At the HSE level, the (100) facet of ordered AlP0.4Sb0.6 in Imm2 (6.2 Å thick) shows an E_vac − E_VBM of 5.46 eV.
According to HSE, a slab model of the (11-20) surface of Rb2K2BeAs2 (approximately 8 Å thick, indexed in the ordered unit cell, with Fe on the outermost Be sites) has an E_vac − E_VBM of 2.89 eV.
According to vdW-DF-cx, a sheet of Ge2SeTe (under +0.75% of biaxial strain in its plane) (remark: doubtful) has an E_vac − E_VBM of 4.37 eV.
According to r2SCAN+rVV10, the (010) surface of SrScCuTe3 in P21/m (6.3 Å film) has an E_vac − E_VBM of 4.43 eV.
According to HSE, the (11-20) facet of NaSe in P63/mmc (11.6 Å thick) has an E_vac − E_VBM of 4.79 eV.
At the r2SCAN+SOC level, the (110) facet of ordered HgS0.5Te0.5 in I-42d (6.6 Å thick) shows an E_vac − E_VBM of 5.36 eV.
At the HISS level, a 2D sheet of PtSSe in Cm (thickness of 2 layers) (remark: doubtful: this k-mesh is coarse for a metal) shows an E_vac − E_VBM of 6.24 eV.
At the HSE level, the (100) facet of Sn2SiGe3 in I-4m2 (8.4 Å thick hydrogen-passivated film) (remark: doubtful: this k-mesh is coarse for a metal) shows an E_vac − E_VBM of 4.67 eV.
According to HSE, a 2D sheet of Si2Te has an E_vac − E_VBM of 4.42 eV.
According to r²SCAN, the (11-20) facet of In4AlN3P2 in R3m (5.5 Å thick) has an E_vac − E_VBM of 5.02 eV.
According to r²SCAN, the (11-20) facet of ordered BaSe0.5Te0.5 in R-3m (9.5 Å thick) has an E_vac − E_VBM of 4.15 eV.
According to HISS, a sheet of RhTeBr has an E_vac − E_VBM of 6.83 eV.
At the GGA-PBEsol level, the (110) facet of zircon-type DyVO4 (7.6 Å thick) shows an E_vac − E_VBM of 5.84 eV.
According to N12, a 2D sheet of CaSn2S5 in Pmmn (thickness of 2 layers) has an E_vac − E_VBM of 6.16 eV.
According to HISS, a 2D sheet of NbPo2H in R3m (thickness of 2 layers) has an E_vac − E_VBM of 4.72 eV.
According to LDA, the (100) facet of InSbSe3 in Pnma (10.1 Å thick) has an E_vac − E_VBM of 5.58 eV.
At the HISS+SOC level, the (100) facet of Zn2NBr in Pna21 (9.3 Å thick) shows an E_vac − E_VBM of 6.73 eV.
At the vdW-DF3-opt1 level, a (110) film of GaN (about 8 Å thick, with Sc for the outermost Ga) shows an E_vac − E_VBM of 3.31 eV.
According to r2SCAN+rVV10, the (11-20) surface of Cs2NaMnH6 in P-3m1 (6.2 Å film) has an E_vac − E_VBM of 1.76 eV.
According to HSE, the (010) facet of K3LaF6 in C2/m (6.7 Å thick) has an E_vac − E_VBM of 8.54 eV.
At the WC level, a slab model of the (001) surface of Ba4PbAt4 (approximately 11 Å thick, indexed in the ordered unit cell, with Cl on the outermost At sites) shows an E_vac − E_VBM of 2.73 eV.
According to r2SCAN+rVV10, the (110) facet of Ca2MgPAs in Cmc21 (12.2 Å thick) has an E_vac − E_VBM of 3.24 eV.
According to TPSS, the (010) facet of In2AlAs2Sb in Cm (10.8 Å thick) has an E_vac − E_VBM of 4.86 eV.
According to r2SCAN+rVV10, the (001) facet of LiMnF4 in P21/c (13.1 Å thick) has an E_vac − E_VBM of 7.10 eV.